1. rupture of the Si-N bond of Si(OH)3-NHSi(OH)3 (cluster model of silicon nitride) in aqueous solution by the anion HO2⁻ with its O-O bond kept, 3 further explicit waters, etchant at 1 mol/L, associative path: LC-ωPBE-D3(BJ)/SMD//B3LYP-D4 (remark: this method missed its lab check; ωB97M-V's Si-N barriers are far below those from measured etch rates) effective activation Gibbs energy at 25 °C (maximum rise above the lowest preceding minimum, reactants included) 44.8 kJ mol⁻¹, base-10 logarithm of the per-bond Eyring rate in s⁻¹ at 25 °C and an etchant concentration of 1 mol L⁻¹ 4.9
2. the aqueous cleavage of the Hf-O bond of Hf(OH)3-OZr(OH)3 (a cluster model of doped or mixed HfO2) by HF with H3O⁺, 3 further explicit waters, etchant at 1 mol/L, its parts already together, an alternative to the lowest path found, a path on which the metal first binds the new group: ωB97M-V/SMD//B3LYP-D4 (remark: this method missed its lab check; the metal has fewer neighbors than in many solids, so may react far more easily than its film; the metal may hold too few waters; ωB97M-V's barriers on metals are below measured ones; forms with a further bridge, which can be much lower, were left out) effective activation Gibbs energy at 25 °C (maximum rise above the lowest preceding minimum, reactants included) 60.2 kJ mol⁻¹
3. Hf-O bond scission in Hf(OSiH$_3$)$_2$(OH)-OSiH$_3$ (Hf silicate cluster model) by aqueous HF in the presence of H$_3$O⁺, 3 additional explicit water molecules, 1 M preassociated etchant, incoming ligand binds to the metal first: LC-ωPBE-D3(BJ)/SMD//B3LYP-D4 (remark: this method missed its lab check; the metal has fewer neighbors than in many solids, so may react far more easily than its film; the metal may hold too few waters; ωB97M-V's barriers on metals are below measured ones; forms with a further bridge, which can be much lower, were left out) Gibbs free energy barrier at 25 °C (largest rise from the reactants or any preceding minimum, including off-path minima) 34.3 kJ mol⁻¹, log10 of the per-bond transition state theory rate in s⁻¹ at 25 °C with 1 M preformed etchant complex 6.8
4. neutral In–P bond hydrolysis in In(OH)$_2$(H$_2$O)–PH$_2$ (InP cluster model) in water, hydrolysis in pure water, 6 additional explicit water molecules: ωB97M-V/C-PCM//B3LYP-D4 (remark: this method missed its lab check; the metal has fewer neighbors than in many solids, so may react far more easily than its film; the metal may hold too few waters; ωB97M-V's barriers on metals are below measured ones) effective activation Gibbs energy at 25 °C (maximum rise above the lowest preceding minimum, reactants included) 110.5 kJ mol⁻¹, log10 of the Eyring rate constant per bond (s⁻¹) in pure water at 25 °C -6.6